With DFT (PBEsol), we obtain for Au substituting for Ag in SrAg2Al5 (Immm) (1 in 8) a ΔE$_{sub}$ of -1.02 eV.
With HSE06 hybrid DFT, we obtain for Ag replacing Pt (10-fold site) in MoPt$_2$Si$_3$ (Pmc2$_1$, no. 26) (substituted fraction x = 1/8) a ΔE$_{sub}$ of 2.64 eV.
Calculations on Br replacing S (site 1 of 7) in ordered NbMoS$_{3.5}$Se$_{0.5}$ (P3m1, no. 156) (substituted fraction x = 1/21) with r2SCAN+D3(BJ) yield a ΔE$_{sub}$ of -0.33 eV.
With SevenNet-0 (machine-learned potential), we obtain for B substituting for C (site 1 of 8) in Zr3NbSi4C8 (Pm) (1 in 16) a ΔE$_{sub}$ of 1.16 eV.